DFT results

tetragonal Ni15ZnSi4 (space group #123) / r2SCAN / average volume per atom: 10.5 A^3/atom
Au2Sb (space group Cmcm) / r2SCAN / width of the photon-energy range with hyperbolic dispersion: 0.00 eV / mean imaginary part of the interband dielectric function from 800 to 2500 nm: 55
cubic RbLi3Cd4F12 (space group #204) / r2SCAN / average net Bader charge per Rb atom: 0.89 e / average net Bader charge per Li atom: 0.93 e / average net Bader charge per Cd atom: 1.50 e / average net Bader charge per F atom: -0.80 e
Mg2Pd4SnBi (space group R-3m) / r2SCAN / mean imaginary part of the interband dielectric function from 800 to 2500 nm: 19
cubic Ca12Ag6Sn (space group #204) / r2SCAN / interband ε2 at 3 eV: 4.3 / interband ε2 at 5 eV: 2.8
tetragonal Ni2CuAl (space group #123) / r2SCAN / average net Bader charge per Ni atom: -0.79 e / average net Bader charge per Cu atom: -0.36 e / average net Bader charge per Al atom: 1.94 e
cubic K8AlSb4 (space group #227) / r2SCAN+rVV10 / total spin magnetization with SOC: 0.00 μB per formula unit
orthorhombic CsAgNpS3 (space group #63) / r2SCAN+rVV10 / n(Cs 5p) per atom summed over filled states: 6.0 / centre of gravity of the occupied Cs 5p states with respect to the top of the valence band: -8.02 eV / n(Ag 4d) per atom summed over filled states: 9.7 / centre of gravity of the occupied Ag 4d states with respect to the top of the valence band: -3.87 eV / n(Np 6d) per atom summed over filled states: 2.4 / n(Np 5f) per atom summed over filled states: 4.0